DFT results

We ran DFT-r2SCAN on the (100) surface plane of tetragonal PSe3Sn4 [I4/mmm] (5.8 Å slab) (remark: doubtful) and found that its density of states within about 0.2 eV of the Fermi energy is 0.398 states/eV per atom.
We ran DFT-PBEsol on a slab model of the (001) surface of intermetallic CaPd2Sn (~11 Å thick, indexed on the ordered crystal's axes, outermost Ca replaced by Mg) and found that its density of states within about 0.2 eV of the Fermi energy is 0.432 states/eV per atom.
We ran WC on the (010) surface plane of orthorhombic ordered Mg1.5Zn1.5Ga [Cmcm] (10.2 Å slab) and found that its density of states within about 0.2 eV of the Fermi energy is 0.308 states/eV per atom.
We ran DFT-r2SCAN on the (10-10) surface plane of trigonal intermetallic MgIr2Sn2 [P-3m1] (11.6 Å slab) and found that its density of states within about 0.2 eV of the Fermi energy is 0.443 states/eV per atom.
We ran DFT-r2SCAN on tetragonal neodymium scandium germanide NdScGe [I4/mmm] and found that its density of states within about 0.2 eV of the Fermi energy is 0.867 states/eV per atom, its near-E_F spin polarization is 78.81 % and its maximum local spin moment is 3.435 μB.
When orthorhombic ordered Pt3Ge1.5Si0.5 [Amm2] is calculated with HSE03, the density of states within about 0.2 eV of the Fermi energy is 0.339 states/eV per atom.
We ran DFT-HSE06 on the (10-10) surface plane of hexagonal magnesium copper aluminum germanide Mg3CuAl3Ge2 [P-62m] (5.8 Å slab) and found that its density of states within about 0.2 eV of the Fermi energy is 0.482 states/eV per atom.
We ran DFT (LDA) on cubic intermetallic CeHg [Pm-3m] and found that its density of states within about 0.2 eV of the Fermi energy is 5.536 states/eV per atom, its mean Fermi velocity ⟨v_F⟩ is 0.876 10⁵ m/s, its near-E_F spin polarization is 74.85 % and its maximum local spin moment is 0.812 μB.
When the (101) surface plane of tetragonal scandium bismuth oxide Sc2BiO2 [I4/mmm] (10.5 Å slab) is calculated with MS-B86bl (remark: doubtful), the density of states within about 0.2 eV of the Fermi energy is 0.092 states/eV per atom.
We ran BEEF-vdW on a two-dimensional crystal of rhombohedral zirconium vanadium selenide Zr2VSe6 [R-3] (1-layer slab) and found that its density of states within about 0.2 eV of the Fermi energy is 0.559 states/eV per atom, its near-E_F spin polarization is 86.43 % and its maximum local spin moment is 1.269 μB.
We ran vdW-DF2 on the (100) surface plane of tetragonal strontium silver gallium silicide SrAg2GaSi [I4mm] (8.9 Å slab) and found that its density of states within about 0.2 eV of the Fermi energy is 0.359 states/eV per atom.
We ran DFT-PBEsol on the (001) surface plane of tetragonal magnesium yttrium selenide MgY2Se3 [I4/mmm] (8.6 Å slab) and found that its density of states within about 0.2 eV of the Fermi energy is 0.538 states/eV per atom.
We ran DFT-PBEsol on orthorhombic intermetallic Ti4In [Immm] and found that its density of states within about 0.2 eV of the Fermi energy is 1.210 states/eV per atom, its Hill shear modulus is 43.68 GPa, its E_VRH is 116.3 GPa, its Poisson's ratio ν_H in the Hill approximation is 0.331, its longitudinal wave speed c_L in a polycrystal is 5.465 km s⁻¹ and its isotropic aggregate V_S is 2.744 km s⁻¹.
When the (010) surface plane of orthorhombic intermetallic Ti5NbIr6 [Immm] (10.5 Å slab) is calculated with DFT-HSE06, the density of states within about 0.2 eV of the Fermi energy is 0.397 states/eV per atom.
When Ta5Mo3 [C2/m] is calculated with r2SCAN-L, the density of states within about 0.2 eV of the Fermi energy is 0.814 states/eV per atom.
When the (001) surface plane of orthorhombic intermetallic Mg5In6Al [Immm] (13.6 Å slab) is calculated with DFT-HSE06, the density of states within about 0.2 eV of the Fermi energy is 0.371 states/eV per atom.
We ran r2SCAN+rVV10+SOC on the (110) surface plane of monoclinic intermetallic Ba8Pt3Pd2 [C2/m] (22.9 Å slab) and found that its density of states within about 0.2 eV of the Fermi energy is 0.502 states/eV per atom.
When tetragonal europium gold germanide EuAu2Ge2 [I4/mmm] is calculated with LDA+U+SOC, the density of states within about 0.2 eV of the Fermi energy is 0.322 states/eV per atom, the maximum local spin moment is 6.693 μB and the maximum on-site orbital magnetic moment (absolute value) is 0.040 μB.
When the (110) surface plane of tetragonal intermetallic YSc4 [I4/m] (5.2 Å slab) is calculated with DFT-PBEsol, the density of states within about 0.2 eV of the Fermi energy is 2.551 states/eV per atom.
We ran MS-B86bl on the (10-10) surface plane of hexagonal intermetallic MgScCu2 [P63/mmc] (3.8 Å slab) and found that its density of states within about 0.2 eV of the Fermi energy is 0.697 states/eV per atom.
We ran r2SCAN+rVV10 on the (101) surface plane of tetragonal titanium nickel silicide TiNi2Si3 [I4/mmm] (7.3 Å slab) and found that its density of states within about 0.2 eV of the Fermi energy is 0.454 states/eV per atom.
We ran r2SCAN+SOC on the (101) surface plane of tetragonal intermetallic Ta3Mo [P4/nmm] (9.4 Å slab) and found that its density of states within about 0.2 eV of the Fermi energy is 0.906 states/eV per atom.
We ran v2-sregTM on the (110) surface plane of cubic intermetallic Ca2AgIn [Fm-3m] (10.5 Å slab) and found that its density of states within about 0.2 eV of the Fermi energy is 0.701 states/eV per atom.
We ran DFT (LDA) on the (100) surface of BaAl2Ge2 [I4/mmm] (4.3 Å film) (remark: doubtful) and found that its density of states within about 0.2 eV of the Fermi energy is 0.708 states/eV per atom.
When the (110) surface plane of tetragonal intermetallic MoPt2Ag [P4/mmm] (5.9 Å slab) is calculated with DFT-r2SCAN, the density of states within about 0.2 eV of the Fermi energy is 0.590 states/eV per atom.
We ran DFT-PBEsol on the (11-20) surface plane of hexagonal intermetallic MgGa [P-6m2] (6.3 Å slab) (remark: doubtful) and found that its density of states within about 0.2 eV of the Fermi energy is 0.421 states/eV per atom.
We ran HISS on the (100) surface plane of tetragonal nickel gallium silicide Ni5Ga2Si [I4/mmm] (9.1 Å slab) and found that its density of states within about 0.2 eV of the Fermi energy is 0.392 states/eV per atom.
We ran DFT-r2SCAN on the (0001) surface plane of hexagonal intermetallic Mn3Co [P63/mmc] (5.8 Å slab) and found that its density of states within about 0.2 eV of the Fermi energy is 0.665 states/eV per atom, its near-E_F spin polarization is -32.95 % and its maximum local spin moment is 3.764 μB.
When the (11-20) surface plane of trigonal magnesium yttrium platinum silicide MgYPt2Si2 [P-3m1] (6.3 Å slab) is calculated with r2SCAN+SOC (remark: doubtful), the density of states within about 0.2 eV of the Fermi energy is 0.573 states/eV per atom.
When the (100) surface plane of tetragonal intermetallic MoCo3Ni4 [I4/mmm] (3.5 Å slab) is calculated with DFT-r2SCAN, the density of states within about 0.2 eV of the Fermi energy is 0.952 states/eV per atom, the near-E_F spin polarization is -24.48 % and the maximum local spin moment is 2.084 μB.
We ran DFT (LDA) on the (100) surface plane of tetragonal intermetallic CaMgIn [P4/nmm] (13.3 Å slab) (remark: doubtful) and found that its density of states within about 0.2 eV of the Fermi energy is 0.546 states/eV per atom.
We ran DFT-r2SCAN on the (110) surface plane of monoclinic calcium iridium boride Ca3Ir2B [C2/c] (12.2 Å slab) and found that its density of states within about 0.2 eV of the Fermi energy is 0.383 states/eV per atom.